Calculated properties

compound	case	method	remark	result
Nb atom dissolved interstitially in amorphous W4N	relaxed from the largest voids, mean over sites	r2SCAN	this method missed its lab check; a learned potential made the glass; some hops end in hardly any well; other atoms move most in some hops; single hops understate the barrier to diffusion	barrier of the easiest single hop 2.69 eV; solution energy at the easiest hop's saddle (against bulk Nb) 3.02 eV
B atom dissolved interstitially in amorphous Pd80Si20	relaxed from the largest voids, mean over sites	r2SCAN	this method missed its lab check; a learned potential made the glass; single hops understate the barrier to diffusion	barrier of the easiest single hop 0.56 eV
an extra In atom in amorphous TiSi	relaxed from the largest voids, mean over sites	PBEsol on r2SCAN geometries	the same calculation in r2SCAN missed its lab check; a learned potential made the glass; other atoms move most in some hops; some hops end in hardly any well; single hops understate the barrier to diffusion	barrier of the easiest single hop 1.71 eV; solution energy at the easiest hop's saddle (against bulk In) 3.18 eV
an extra Y atom in amorphous Ru50Ti50	relaxed from the largest voids, mean over sites	RPBE on r2SCAN geometries	the same calculation in r2SCAN missed its lab check; a learned potential made the glass; the glass settled further at some sites; single hops understate the barrier to diffusion	barrier of the easiest single hop 1.62 eV